Calculated properties

compound & functional & result \\
\hline
CHNH adsorbed on the Al-terminated θ-CuAl2(001) surface & rev-vdW-DF2 & closest C(ads)–Al(surf) contact 2.05 Å; closest N(ads)–Al(surf) contact 1.85 Å; C–H bond distance in the adsorbate 1.10 Å; C–N bond distance in the adsorbate 1.42 Å; N–H bond distance in the adsorbate 1.02 Å \\
CH3NCH adsorbed on Al-terminated RuAl(100) & rev-vdW-DF2 & closest C(ads)–Al(surf) contact 2.05 Å; closest N(ads)–Al(surf) contact 2.02 Å; longest C-H bond length in the adsorbate 1.11 Å; longest C-N bond length in the adsorbate 1.46 Å \\